DFT results

## ordered WTe$_{0.5}$Se$_{1.5}$ in P-6m2
r2SCAN+rVV10 results
elastic constant C$_{11}$: 188 GPa
elastic constant C$_{12}$: 37.7 GPa
elastic constant C$_{13}$: 11.2 GPa
elastic constant C$_{33}$: 48.0 GPa
elastic constant C$_{44}$: 16.6 GPa

## Y5Ga2Al in I4/mcm
r²SCAN results
elastic constant C$_{11}$: 112 GPa
elastic constant C$_{12}$: 35.8 GPa
elastic constant C$_{13}$: 43.8 GPa
elastic constant C$_{33}$: 81.1 GPa
elastic constant C$_{44}$: 47.3 GPa
elastic constant C$_{66}$: 45.5 GPa

## AsOF in P2$_{1}$
r2SCAN+rVV10 results
elastic constant C$_{11}$: 28.1 GPa
elastic constant C$_{12}$: -3.8 GPa
elastic constant C$_{13}$: 5.7 GPa
elastic constant C$_{22}$: 42.2 GPa
elastic constant C$_{23}$: 20.3 GPa
elastic constant C$_{33}$: 26.0 GPa

## K3TaS4 in Pnma
r2SCAN+rVV10 results
elastic constant C$_{44}$: 8.7 GPa
elastic constant C$_{55}$: 9.6 GPa
elastic constant C$_{66}$: 10.2 GPa

## Ag$_{6}$CuPd$_{2}$ in C2/m
r²SCAN results
elastic constant C$_{46}$: 1.1 GPa

## NdP$_{5}$ in P2$_{1}$/m
r²SCAN results
elastic constant C$_{44}$: 35.1 GPa
elastic constant C$_{55}$: 35.7 GPa
elastic constant C$_{66}$: 40.4 GPa
elastic constant C$_{15}$: -20.9 GPa
elastic constant C$_{25}$: -3.1 GPa
elastic constant C$_{35}$: -12.6 GPa

## CoAgPO$_{4}$ in P-1
r2SCAN+U results
elastic constant C$_{45}$: -4.1 GPa
elastic constant C$_{46}$: -2.4 GPa
elastic constant C$_{56}$: 3.7 GPa

## Bi$_{2}$Pd$_{3}$Ca in C2/m
r²SCAN results
elastic constant C$_{46}$: -11.0 GPa

## CaLa2Zn4Si4 in Immm
r²SCAN results
elastic constant C$_{44}$: 61.3 GPa
elastic constant C$_{55}$: 68.2 GPa
elastic constant C$_{66}$: 51.5 GPa

## PdTi$_{3}$C in Cmcm
r²SCAN results
elastic constant C$_{44}$: 68.6 GPa
elastic constant C$_{55}$: 83.4 GPa
elastic constant C$_{66}$: 48.4 GPa

## ZrTlF$_{5}$ in P2$_{1}$/c
r²SCAN results
elastic constant C$_{44}$: 48.5 GPa
elastic constant C$_{55}$: 20.6 GPa
elastic constant C$_{66}$: 17.8 GPa
elastic constant C$_{15}$: 2.9 GPa
elastic constant C$_{25}$: -11.0 GPa
elastic constant C$_{35}$: -23.1 GPa

## MoPrO$_{4}$Br in P-1
r²SCAN results
elastic constant C$_{44}$: 7.8 GPa
elastic constant C$_{55}$: 25.1 GPa
elastic constant C$_{66}$: 10.2 GPa
elastic constant C$_{14}$: 4.7 GPa
elastic constant C$_{15}$: 4.1 GPa
elastic constant C$_{16}$: -7.7 GPa

## Ag$_{4}$MgCa$_{5}$ in P4/mmm
r²SCAN results
elastic constant C$_{11}$: 56.2 GPa
elastic constant C$_{12}$: 26.3 GPa
elastic constant C$_{13}$: 28.0 GPa
elastic constant C$_{33}$: 46.4 GPa
elastic constant C$_{44}$: 15.4 GPa
elastic constant C$_{66}$: 16.2 GPa

## ilmenite-type lithium metaniobate in R-3
r²SCAN results
elastic constant C$_{15}$: -7.4 GPa

## RhSiTe$_{3}$ in R-3
r2SCAN+rVV10 results
elastic constant C$_{11}$: 129 GPa
elastic constant C$_{12}$: 38.6 GPa
elastic constant C$_{13}$: 17.6 GPa
elastic constant C$_{33}$: 27.0 GPa
elastic constant C$_{44}$: 9.5 GPa
elastic constant C$_{14}$: -0.3 GPa

## TiIn$_{2}$NiO$_{6}$ in R3
r2SCAN+U results
elastic constant C$_{15}$: 3.9 GPa